r2SCAN predicts that CdZnTe2 [Fdd2] has a volume of 31.7 Å³/atom.
PBEsol gives Sr$_2$HfPt$_4$Ga$_3$ [P$\bar{4}$m2, tetragonal] a density of states within about 0.2 eV of the Fermi level of 0.540 states/eV per atom.